Calculated properties

Within DFT (r2SCAN), interstitial carbon close to the interface of SiO2 with the (1-100) face of 4H-SiC (in a-SiO2, 0.6 Å from interface 2, nearest neighbours 1 O + 1 Si (q = +2) and 3 Si (q = -2)) (remark: one site in one model; the same calculation in HSE06 missed its lab check) is found to have an effective Hubbard correlation energy U of the defect at charge +1 of 1.19 eV. Within TASK, the As_Ga substitutional defect near the Al2O3/In0.5Ga0.5As(001) interface (cation-terminated In0.5Ga0.5As face) (3.1 Å from interface 1 toward the In0.5Ga0.5As bulk, top cation-terminated (001) In0.5Ga0.5As/Al2O3 boundary, bonds to 4 As) (remark: one site in one model; the defect moves or rebonds away from this site; the same calculation in HSE06 missed its lab check) is found to have an effective Hubbard correlation energy U of the defect at charge +1 of 0.28 eV.